Calculated properties

Pr₂O₂Se(01-11) [P-3m1] on top of SrTiO₃(100) [Pm-3m]; r2SCAN+rVV10 with HSE06 band edges (remark: 4f levels left out); valence offset (film less substrate): 1.48 eV; conduction offset (film less substrate): 1.15 eV